V-substituted β-Ga2O3 (C2/m, V on Ga sites, V/(V+Ga) = 8.33 at.%, 3.2×10²¹ cm⁻³), periodically repeated neutral dopants, site with 6 O neighbors, r2SCAN lattice constants of the pristine host, no SOC by TASK on r²SCAN geometries (remark: not checked against measurements) → average energy above EV of the second-lowest minority-spin V d-derived level in the CB 6.85 eV, minimum of the second-lowest minority-spin V d-derived conduction-band level relative to the valence band maximum 6.13 eV, top of the second-lowest minority-channel V d-like state in the conduction band above the VB edge 8.61 eV, occupancy of the second-lowest spin-minority V d band inside the conduction band 0.0 %, V share of the second-lowest minority-spin V d level in the conduction band 65 %